Simulation summary

rhombohedral La$_8$As$_5$S$_3$ (R-3m), neutral point defect V$_{\mathrm{As}}$ (site 2 of 3), 32-atom supercell, referenced to the pure elements by PBEsol -> defect formation energy 3.70 eV